the gas-phase reaction Ti(CH2Ph)Cl3 → TiCl3 + CH2Ph was studied in a collision-limit estimate on ωB97M-V//PBE0-D3(BJ) (remark: not checked against measurements; unsure, as CCSD(T) disagrees), where its common logarithm of an upper bound on the high-pressure-limit rate constant in s⁻¹ at 200 °C equals 1.2, its common logarithm of an upper bound on the high-pressure-limit rate constant in s⁻¹ at 300 °C equals 4.4 and its common logarithm of an upper bound on the high-pressure-limit rate constant in s⁻¹ at 400 °C equals 6.6.
Within HSE06 + Boltzmann transport with a constant mean free path, β′-AgZn (Pm-3m) (r2SCAN structure) (remark: the same calculation in r2SCAN missed its lab check; the mean Hall coefficient's sign depends on the scattering that is assumed) is found to have an ordinary R_H at 295 K (low-field limit, negative if electron-like) of 0.507 ×10⁻¹⁰ m³/C.
interstitial C at the asymmetric 70° grain boundary (10 -6 -4 1)/(8 -6 -2 -9) in hcp Ru (site ranked 59 of 94 from the most stable by a learned potential, 0.99 solute atoms per nm²) was studied in LAK + Landauer transport (remark: the same calculation in r2SCAN missed its lab check on pure metals' clean boundaries), where its impurity-induced excess boundary resistance (resistance × area) equals 0.114 fΩ m², its specific resistance equals 0.879 fΩ m², its average electron reflection coefficient, incident from the (10 -6 -4 1) grain equals 55.5 %, its average electron reflection coefficient, incident from the (8 -6 -2 -9) grain equals 60.8 % and its area-normalized Landauer conductance equals 0.6614 ×10¹⁵ S/m².
the gas-phase reaction ScEt3 + NH3 → ScEt2(NH2) + C2H6 was studied in ωB97M(2)//PBE0-D3(BJ) (remark: not checked against measurements; the reactants first form a complex; the barrier from the reactants' complex may be much higher), where its ΔH^‡ at 298 K for one step, referenced to isolated reactants equals -44.1 kJ/mol.
Within ωB97X-D3(BJ), the transition structure for gas-phase silyl-group transfer between MoOCl3 and SiHCl3 to form MoO(SiCl3)Cl2 and HCl (reaction path with spin multiplicity 2) is found to have an imaginary frequency magnitude of 723 cm-1, a length of the additional Mo-H bond between the two reactants of 1.94 Å, a bond order (Mayer) of the additional Mo···H bonding interaction between the reactants of 0.21, a total Hirshfeld charge of the reactant 1 fragment of -0.01 e and a net spin population (α − β) on the first reactant moiety of 0.98.
perovskite BaTiO3 with 6 Ba replaced by Ca in a supercell of 8 formula units (one quasi-random atomic arrangement, vanishing stress tensor, symmetry P42mc, pseudo-cubic axes a, b, c from shortest to longest) was studied in PBEsol on r²SCAN+rVV10 geometries (remark: not checked against measurements), where its average a-axis dynamical effective charge of titanium equals 6.72 e, its site-averaged b-axis Born effective charge of titanium equals 6.72 e, its mean Born effective charge Z*_cc of Ti equals 5.80 e, its average a-axis dynamical effective charge of oxygen equals -3.10 e, its site-averaged b-axis Born effective charge of oxygen equals -3.10 e and its mean Born effective charge Z*_cc of O equals -2.81 e.
Si(CH3)2(CHCH2)(a) → Si(CH3)(CHCH2)(a) + CH3(a) on the copper (111) surface was studied in RPBE//rev-vdW-DF2 (remark: not checked against measurements), where its energy of reaction with all species adsorbed separately equals 1.08 eV.
Within HSE06 on r²SCAN+rVV10 geometries, a 5-layer stack of WS2 in AbA BcB CbC BaB AcA stacking (site order: bottom to top, uppercase = anion) (remark: not checked against measurements) is found to have a CB edge position (K point) vs. top vacuum level of -3.946 eV, a proportion of the conduction-band-edge state localised in layer 1 from the bottom of 100 %, a proportion of the conduction-band-edge state localised in layer 2 from the bottom of 0.00 %, a proportion of the conduction-band-edge state localised in layer 3 from the bottom of 0.00 %, a proportion of the conduction-band-edge state localised in layer 4 from the bottom of 0.00 % and a proportion of the conduction-band-edge state localised in layer 5 from the bottom of 0.00 %.
Within HSE06 on r²SCAN+rVV10 geometries, (Zn, Si)-codoped AlN in the rocksalt structure (25% and 25% of cation sites, respectively) (stress-free, Al24Zn12Si12N48 SQS supercell, one configuration) (remark: this method missed its lab check) is found to have a calculated band gap E_g (counting any defect levels) of 3.85 eV.
Cl on S's site next to O on S's site in 2H-MoS2 (P63/mmc) (2H polytype, at the measured lattice, charge +1, atom: Cl with 3 Mo at 2.48 Å, 1 O at 2.74 Å and 6 S at 3.18 Å, part of the defect) was studied in r2SCAN, where its ground-state Bader charge of Cl equals -0.48 e.
Within rev-vdW-DF2//r²SCAN+rVV10, bis(dimethylamino)dimethylsilane adsorbed on disordered RuO2 layer on Ru(0001), with 3.8 OH per nm² (a model of ruthenium's native oxide) (1.57 nm² supercell) (remark: not checked against measurements; includes a change of the surface's moments; includes a rearrangement of the surface; its electronic state is in doubt; one patch of a glass that a learned potential made) is found to have a molecular adsorption energy, E(surface + molecule) − E(surface) − E(molecule) of -1.32 eV.
Within PBEsol on r²SCAN geometries, the antiphase domain boundary on (110) in aluminum arsenide (#216) (with in-plane displacement from the ideal configuration, n-type, carrier density 2×10²⁰ cm⁻³) (remark: not checked against measurements) is found to have a planar fault energy of 847 mJ/m².